Calculations on a (210) slab of Tl3AsTe3 [#198] with r2SCAN+rVV10 yield a surface energy of 0.4 J/m².
With r2SCAN meta-GGA, we obtain for the (31-1) surface of Nb2V2C3 [C2/m] a surface energy of 2.0 J/m².
Calculations on a (10-11) slab of Pb3Sb4O9 [#146] with r2SCAN meta-GGA yield a surface energy of 0.2 J/m².
Calculations on the (104) surface of KFeS2 [Pbca] with r2SCAN meta-GGA yield a surface energy of 0.6 J/m².
Calculations on the (111) surface of Ag3SnGe3SiP6 [Fmm2] with r2SCAN+rVV10 (remark: may be polar) yield a surface energy of 1.1 J/m².
Calculations on a (110) slab of Ta2BeB2 [#127] with r2SCAN meta-GGA yield a surface energy of 3.0 J/m².
With r2SCAN meta-GGA, we obtain for a (010) slab of Y3Ta3NiOsIr4Sb6 [#25] (no spin) (remark: may be polar) a surface energy of 1.4 J/m².
With r2SCAN+rVV10, we obtain for the (100) surface of ZrSnS [P4/nmm] a surface energy of 0.5 J/m².